rev-vdW-DF2 gives the As2 Rh1 Sc6 (10-10) surface (P-62m, No. 189) (19.0 Å film) a D(E) averaged from about 0.2 eV below to about 0.2 eV above EF of 1.220 states/eV per atom.
r2SCAN gives CoGe (cobalt monogermanide) (Pnma, No. 62) an average volume per atom of 12.8 Å³ per atom.